According to HSE06, a Pt substitutional on Si in 4H-SiC (4H structure, defect on Si_h with net charge -1 and 3 unpaired electrons) (remark: its small supercell probably lowers the symmetry; from a small supercell, whose images affect the defect strongly) has an on-site force constant of Pt (softest direction) of 16.0 eV/Å², an on-site force constant of Pt (intermediate direction) of 16.0 eV/Å² and an on-site force constant of Pt (stiffest direction) of 16.1 eV/Å².